Calculated properties

gallium zinc oxide (amorphous, 1 Ga per 2 Zn), O atom (of those within 4 Å) whose 1s level changes most at an O vacancy (charge 0) / r2SCAN ΔSCF (remark: not checked against measurements; a learned potential made the glass; some sites include a lasting rearrangement of the glass) / core-level O 1s binding-energy shift (relative to its element's mean in the defect-free film, mean over 7 sites): -0.02 eV / core-level O 1s binding-energy shift (relative to its element's mean in the defect-free film, lowest of 7 sites): -0.92 eV / core-level O 1s binding-energy shift (relative to its element's mean in the defect-free film, highest of 7 sites): 1.09 eV / scatter (1σ) of the core-level O 1s binding-energy shift (over 7 sites): 0.70 eV
O dangling bond (backed by one Si) near the interface of SiO2 on Si(001), 3.8 Å into the amorphous SiO2 from interface 1, total charge 0, reaction: O-H → bare O + H on a nearby anion / RPBE (remark: one path at one site in one model; not checked against measurements) / reaction energy (final less initial state): 2.10 eV
an O vacancy with added 2 H near the interface of amorphous Al2O3 on amorphous InGaZnO4, 0.4 Å into the amorphous Al2O3 from interface 2 / TASK (remark: one site in one model; one charge is only metastable; the same calculation in HSE06 missed its lab check) / transition level above valence band of amorphous InGaZnO4 (+2/+1): 4.33 eV / transition level above valence band of amorphous InGaZnO4 (+2/0): 2.64 eV
trisilylamine adsorbed on TiN(111), with a full layer of NH in the places of the next N, coverage 1.08 per nm², intact / r2SCAN+rVV10 (remark: an idealized termination) / net Bader charge on the adsorbate: 0.00 e / work function change on adsorption: 0.14 eV
amorphous Al2O3 with 7.2 F per nm², ligand transfer F* + Hhfac → hfac* + HF, which hands hfac to a top Al atom (originally bonded to 2 O and 2 F), 1.11 nm² cell / transition-state theory on ωB97M-V//r2SCAN+rVV10 (remark: r2SCAN+rVV10 missed its lab check on barriers; a lower path may exist; one patch of a glass that a learned potential made; the barrier may be largely the molecule's release from another site; the surface is metastable, as it has a lower form) / log10 of the rate of crossing the barrier in s⁻¹ (from the gas at 1 Torr, per free site, 250 °C): -0.1 / log10 of the rate of crossing the barrier in s⁻¹ (from the gas at 1 Torr, per free site, 350 °C): -0.2 / log10 of the rate constant of crossing the barrier in s⁻¹ (from the adsorbed state, 150 °C): -1.8 / log10 of the rate constant of crossing the barrier in s⁻¹ (from the adsorbed state, 250 °C): 1.0 / log10 of the rate constant of crossing the barrier in s⁻¹ (from the adsorbed state, 350 °C): 2.9
bare Cu(111), reaction RuCp2 → C10H9Ru* + H* (by C-H scission; RuCp2 = bis(cyclopentadienyl)ruthenium) at a full inhibitor layer of butanethiol (bound by BuSH → C4H9S* + ½ H2; 6.1 per nm²), less one molecule per cell,, 1.48 nm² cell, gas at 10 Pa / transition-state theory on rev-vdW-DF2//r2SCAN+rVV10 (remark: not checked against measurements; assumes that the H is carried off; with estimated vibrations) / log10 of the net rate per site in s⁻¹, ignoring competing reactions (150 °C): -24.9 / log10 of the net rate per site in s⁻¹, ignoring competing reactions (250 °C): -20.1 / log10 of the net rate per site in s⁻¹, ignoring competing reactions (350 °C): -16.8
isolated Pd atom on a single WSe2 layer, unreacted adsorbed state / PBEsol (remark: the same calculation in r2SCAN+rVV10 missed its lab check) / binding energy against the free atom (positive if bound): 2.39 eV
amorphous SiO2 with a surface OH density of 4.1 nm⁻², N atom (in C4H12N2Sn; bonded to 2 C and Sn) of the adsorbed product of the step O-H* + O-Sn(NMe2)3* → (O)2Sn(NMe2)2* + HNMe2 (earlier: Sn(NMe2)4 binds at O-H and loses NMe2 as HNMe2), surface coverage 0.69 nm⁻² / HSE06 ΔSCF on r2SCAN+rVV10 geometries (remark: not checked against measurements; one small patch, and a learned potential made the glass; the surface is metastable, as it has a lower form; the product may have lower forms) / core-level N 1s binding-energy shift (relative to N bonded to 2 C and Sn in gaseous Sn(NMe2)4): 0.96 eV
ABC-type thermal ALD of Ir on Ir(111) (A = Ir(Me-amd)(CO)2, B = O3, C = H2), doses: 10 Pa for 2 s then 100 Pa for 10 s then 100 Pa for 10 s, with 5 s purges, Me-amd: N,N'-dimethylacetamidinate / a mean-field microkinetic model on optB88-vdW//rev-vdW-DF2 (worse than guessing on published processes) (remark: this model missed its lab check; the model has no sink for the precursor's carbon, so any that stays limits growth; self-limited growth) / net Ir growth per cycle (200 °C): 2.2 atoms/nm²
reaction Rh(Me-amd)(CO)2* → Rh(CH3NC(CH3)NCH2)(CO)2* + H* on Rh(111), Me-amd: N,N'-dimethylacetamidinate / harmonic transition-state theory on rev-vdW-DF2 (remark: this method missed its lab check on barriers) / log10 of the forward rate constant in s⁻¹ (200 °C): 8.0 / log10 of the forward rate constant in s⁻¹ (300 °C): 9.0 / log10 of the forward rate constant in s⁻¹ (400 °C): 9.8 / log10 of the reaction probability per collision from the gas (300 °C): 0.0
O vacancy close to the interface of polar 4H-SiC surfaces with nitrided SiO2, 4.6 Å inside amorphous SiO2 from interface 1 between nitrided SiO2 and the (0001) Si face of 4H-SiC, 2-fold Si-coordinated site / HSE06 (remark: one site in one model) / net spin moment (charge state +2): 0.00 μB / shortest distance across the vacancy, Si-Si (charge state +2): 5.23 Å
interstitial H in amorphous InGaZnO4 of low density (4.75 g/cm³), 168-atom sample no. 6, Fermi level at the conduction band minimum, against ½H2 / HISS (remark: a learned potential made the glass; not checked against measurements) / formation energy at the most stable site (charge +1): -0.76 eV / formation energy at the most stable site (charge -1, counting only the hydride at -1): -0.19 eV